Cd3 Hg1 Se2 Te2 in Amm2, orthorhombic by r2SCAN meta-GGA => average electron effective mass 0.05 m_e
K3 Na2 P2 Rb1 in P3m1, trigonal by GGA-PBEsol => average electron effective mass 0.13 m_e
Li6 S2 Se1 in I4/mmm, tetragonal by optB88-vdW (remark: doubtful) => average electron effective mass 0.42 m_e
Ba1 Cs1 Rb1 S4 Th1 in P2/m, monoclinic by mBEEF => average electron effective mass 0.78 m_e
CdHfN2 in P3m1 by HSE06 hybrid DFT => average electron effective mass 0.25 m_e
Al₂CO (aluminium monoxycarbide) in I-42d, tetragonal by HSE06 hybrid DFT => average electron effective mass 0.36 m_e
Ag1 Ba2 Li1 P2 in P-6m2, hexagonal by DFT-LDA => average electron effective mass 0.42 m_e
Bi1 Mg2 Sb1 Sr1 in P3m1, trigonal by GLLB-SC => average electron effective mass 0.32 m_e
BaTa₂O₆ (barium metatantalate) in C2/m, monoclinic by HSE06 hybrid DFT => average electron effective mass 1.05 m_e
Li2LaBiTe4 in P2/m by rMS-RPBEl => average electron effective mass 0.26 m_e
Mg4 O1 P2 in I4/mmm, tetragonal by WC => average electron effective mass 0.31 m_e
Be1 Cs4 Sb2 in R-3m, rhombohedral by v2-sregTM => average electron effective mass 0.34 m_e
Ba1 Sn2 Te3 in P-3m1, trigonal by GGA-PBEsol => average electron effective mass 0.17 m_e
Co1 Si1 Ta1 in F-43m, cubic by DFT-LDA => average electron effective mass 1.48 m_e
P1 Rh1 Ti1 in F-43m, cubic by r2SCAN meta-GGA => average electron effective mass 0.58 m_e
Ag3 Na3 Sb2 in R-3m, rhombohedral by r2SCAN meta-GGA (remark: doubtful) => average electron effective mass 0.19 m_e
Cd5S4Se in Cm by r2SCAN meta-GGA => average electron effective mass 0.14 m_e
As1 F1 S1 Se4 in P1, triclinic by HSE06+D3(BJ) => average electron effective mass 0.73 m_e
Bi1 S3 Sc1 in R3c, rhombohedral by GGA-PBEsol => average electron effective mass 0.70 m_e
Ba1 O8 Pb1 Ti3 in Cm, monoclinic by MVS => average electron effective mass 2.30 m_e
In1 N6 Sc4 Y1 in Pmmm, orthorhombic by GGA-PBEsol => average electron effective mass 0.27 m_e
LiGaSe2 in P-4m2 by HSE06 hybrid DFT => average electron effective mass 0.19 m_e
C1 F2 N2 Sr2 in P-3m1, trigonal by GLLB-SC => average electron effective mass 0.66 m_e
Tl2LiYI6 in Fm-3m by GGA-PBEsol (remark: doubtful) => average electron effective mass 0.38 m_e
Cd1 O1 S1 Zn1 in Cc, monoclinic by r2SCAN+D3(BJ) => average electron effective mass 0.14 m_e
As4 Be1 Mg1 Sn2 in I-4, tetragonal by GGA-PBEsol => average electron effective mass 0.06 m_e
Al2 As2 Ga2 P1 Sb1 in P2, monoclinic by GGA-PBEsol => average electron effective mass 0.09 m_e
NaCu2VSe4 in P-42m by mBEEF (remark: doubtful) => average electron effective mass 3.21 m_e
Al2 Au1 Li1 S4 in I-4, tetragonal by r2SCAN+D3(BJ) => average electron effective mass 0.27 m_e
Cu2 N1 S8 Sb1 in C2, monoclinic by HSE06+D3(BJ) => average electron effective mass 1.64 m_e
Ag2 S2 Se2 Si1 Zn1 in Fmm2, orthorhombic by HSE12 => average electron effective mass 0.19 m_e
SrTiBr6 in R-3m by GGA-PBEsol => average electron effective mass 2.46 m_e